N2 as a molecular interstitial in an amorphous oxide with cation composition Ga:Zn = 1:5, charge 0, as an N2 molecule, with N bonded to no metal, and N bonded to Zn at 2.44 Å | DFT (r2SCAN) (remark: a learned potential made the glass) | nitrogen–nitrogen bond length: 1.099 Å | harmonic frequency of the defect's highest localized mode with the host clamped: 2330 1/cm | average partial charge of that nitrogen from Bader analysis: -0.06 e